Computed values

formula, space group, system, functional, remark, result
Dy2O3, "Ia-3, No. 206", Mo interstitial, r2SCAN meta-GGA, -, "distance from the Mo atom to its nearest neighbour, O (charge +6) 1.93 Å; distance from the Mo atom to its nearest neighbour, O (charge +5) 1.90 Å; distance from the Mo atom to its nearest neighbour, O (charge +4) 2.02 Å; distance from the Mo atom to its nearest neighbour, O (charge +3) 2.13 Å; distance from the Mo atom to its nearest neighbour, O (charge +2) 2.19 Å; distance from the Mo atom to its nearest neighbour, O (charge +1) 2.25 Å"
InGaZnO4 in a low-density amorphous state at 5.53 g/cm³, -, "O atom (bonded to 1 In, 1 Ga and 1 Zn; 2.99 Å from the defect) at an O vacancy (charge 0; the missing O was bonded to 3 In and 1 Ga; nearest metals In at 1.7 Å, Ga at 1.8 Å, In at 2.4 Å, In at 2.6 Å and Zn at 3.3 Å)", r2SCAN meta-GGA, "such values missed their lab check; a learned potential made the glass; the sign means little, as η is near 1", quadrupole coupling C_Q of ¹⁷O 4.96 MHz; field-gradient asymmetry η 1
"HI on H-terminated Si0.5Ge0.5(100)-(2×1), with one H per dimer atom", -, "non-dissociative adsorption, θ = 0.82 nm⁻²", HSE06-D3//r2SCAN+rVV10, not checked against measurements; one random arrangement of the alloy, adsorption energy (negative if bound) -0.33 eV
surface reaction MoCl4(ads) + AlH2(ads) → AlH2Cl(ads) + MoCl3(ads) on Mo(110), -, -, harmonic transition-state theory on rev-vdW-DF2, "this method missed its lab check on barriers; only an estimate, as no saddle converged", "log10 of the forward rate constant in s⁻¹ (200 °C, per site at unit coverages) 4.6; log10 of the forward rate constant in s⁻¹ (300 °C, per site at unit coverages) 5.8; log10 of the forward rate constant in s⁻¹ (400 °C, per site at unit coverages) 6.7; log10 of the backward rate constant in s⁻¹ (300 °C, per site at unit coverages) 9.9"
the gas-phase reaction MoCl5(OMe2) → MoCl5 + Me2O, -, -, a collision-limit estimate on PBE0-D3(BJ), not checked against measurements; at the collision or kT/h limit, log10 of an upper bound on the high-pressure rate constant in s⁻¹ (400 °C) 13.1
α-quartz GeO2, -, "interstitial F diffusion, path: the lowest for long-range travel along one line, charge -1", GGA-PBEsol, a rival form or path lies close; not checked against measurements, migration volume (positive if pressure raises the barrier) -10.9 Å³; slope of the migration barrier with tensile biaxial strain in the (001) plane 52 meV/%; slope of the migration barrier with tensile strain under uniaxial stress along [100] (minimum over orientations) 14 meV/%; slope of the migration barrier with tensile strain under uniaxial stress along [100] (maximum over orientations) 24 meV/%
gaseous AcOnBu, -, name: butyl acetate, r2SCAN-D4//ωB97X-D3(BJ), this method's mean absolute error is over its lab check's limit, vertical ionization energy 9.70 eV
Cl-terminated Si(100)-(2×1) (one Cl per dimer atom), -, "one impact of a neutral 15 eV Ar atom, incident along the normal, aimed at a point 0.1 Å from the highest Si atom, on a line that passes 0.75 Å from Cl 1.9 Å above the top and 0.10 Å from Si at the top, slab at 0 K, depths below the host's highest atom, negative above it", r2SCAN molecular dynamics, "one trajectory, not a mean", gain in potential energy (at 58 fs) 3.60 eV; gain in potential energy (at 99.9 fs) 8.79 eV; gain in potential energy (at 183.9 fs) 10.38 eV; gain in potential energy (at 267.9 fs) 8.49 eV; gain in potential energy (at 351.9 fs) 8.31 eV; gain in potential energy (at 435.9 fs) 8.07 eV
surface reaction Si3H8_ads + I_ads → SiH3SiH2SiH2_ads + HI_ads on Si-terminated NbSi2(10-12), -, -, harmonic transition-state theory on rev-vdW-DF2, this method missed its lab check on barriers; no saddle was found on the path, "log10 of the forward rate constant in s⁻¹ (200 °C, per site at unit coverages) -1.3; log10 of the forward rate constant in s⁻¹ (300 °C, per site at unit coverages) 1.6; log10 of the forward rate constant in s⁻¹ (400 °C, per site at unit coverages) 3.7; log10 of the backward rate constant in s⁻¹ (300 °C, per site at unit coverages) 9.9"
β-Si3N4(0001) with 6.0 F and 6.0 NH per nm², -, "O atom (in C4H12HfO4; bonded to C and Hf; accepting an H bond from N) of reacted Hf(OMe)4 (turned into C4H12FHfO4 (with F from the slab, on Si)), adsorption density 0.67 nm⁻²", r2SCAN+rVV10, other products may be lower, bond length O-C 1.40 Å; bond length O-Hf 1.91 Å; hydrogen-bond length from H to its acceptor (accepted from N) 2.11 Å; height above the adsorbate-free surface's top heavy atom 1.6 Å
gas-phase reaction Mo(PF3)4 → Mo(PF3)3 + PF3, -, -, a collision-limit estimate on r2SCAN-D4//PBE0-D3(BJ), not checked against measurements, log10 of an upper bound on the high-pressure rate constant in s⁻¹ (200 °C) 2.0; log10 of an upper bound on the high-pressure rate constant in s⁻¹ (300 °C) 4.9; log10 of an upper bound on the high-pressure rate constant in s⁻¹ (400 °C) 7.0
m-ZrO2, -, "pair made of Sr on the Zr site and a H interstitial, charge -1, C1 symmetry, local vibrational mode: the highest of 2, mainly a stretch of O-H", r2SCAN meta-GGA, "the structure may be metastable in r2SCAN; rough, as the stretch pulls hard on its neighbours", isotope shift of the harmonic wavenumber (D in place of the defect's H) -938.5 cm-1; harmonic H/D wavenumber ratio (D in place of the defect's H) 1.375; isotope shift of the harmonic wavenumber (¹⁸O in place of ¹⁶O at an O 0.98 Å from the defect's H) -10.8 cm-1